| crystal | space group | system | method | Mg s contribution to the monolayer conduction band minimum [%] | O s contribution to the monolayer conduction band minimum [%] | relative O-p weight at the conduction band edge of the isolated layer [%] | S s contribution to the monolayer conduction band minimum [%] | relative S-p weight at the conduction band edge of the isolated layer [%] |
|---|---|---|---|---|---|---|---|---|
| MgH<sub>6</sub>C<sub>2</sub>O<sub>6</sub>S<sub>2</sub> | P-3 | orbitals: C H Mg O S | r2SCAN+rVV10 | 2 | 1 | 0.0 | 1 | 0.0 |